Simulation summary

transition-state theory on rev-vdW-DF2//r2SCAN+rVV10 (no better than guessing on published processes) run on Si0.5Ge0.5(100)-(2×1), with one H on each dimer atom versus amorphous SiO2 with 4.1 OH per nm², initial uptake of bis(cyclopentadienyl)ruthenium with no inhibitor, precursor at 10 Pa (remark: this method missed its lab check on sticking probabilities; first steps on ideal surfaces, not a film's selectivity; one patch of a glass that a learned potential made; the slab has a lower form; this approach missed its lab check on selectivity) finished: lg(uptake rate on H-terminated SiGe / uptake rate on SiO₂) at 150 °C = 0.2, lg(uptake rate on H-terminated SiGe / uptake rate on SiO₂) at 250 °C = -0.6, lg(uptake rate on H-terminated SiGe / uptake rate on SiO₂) at 350 °C = -1.1